compound  case  method  remark  result
O at the coincidence interface of Cu(111) with Ta-terminated WC-type TaN(0001)  most stable interstitial site, one solute atom per 0.66 nm², matched at 4:3 surface cells, rotated by 30°, TaN strained by -0.6% and -0.6%  r2SCAN  not checked against measurements; an idealized interface, with no sites tried inside the TaN  E_seg relative to an interstitial site in bulk Cu (negative if bound) -2.69 eV
O at the Σ9 (221)[1-10] symmetric tilt grain boundary in fcc Cu  one solute atom per 0.77 nm²  PBEsol  the same calculation in r2SCAN missed its lab check  energy change on moving the solute from an interstitial site in bulk Cu to the most stable segregation site -0.98 eV
H at the coincidence-site interface formed by Cu(111) and 3C-SiC(1̄1̄1̄) with C termination  most compressed Cu site, solute density 1/0.72 nm⁻², coincidence cell 13:9, twist 13.9°, ε(SiC) = -1.4%, -1.4%  r2SCAN  not checked against measurements; an idealized interface, with no sites tried inside the SiC  E_seg relative to an interstitial site in bulk Cu (negative if bound) -0.48 eV
H at the Cu(111)/α-quartz SiO₂(0001) coincidence interface with O-terminated SiO₂  most stable interstitial site, solute density one per 0.66 nm², cells matched 4:1 at the surfaces, in-plane twist 0°, SiO₂ strains 2.8% and 2.8%  r2SCAN  not checked against measurements; an idealized interface, with no sites tried inside the SiO2  E_seg relative to an interstitial site in bulk Cu (negative if bound) -0.87 eV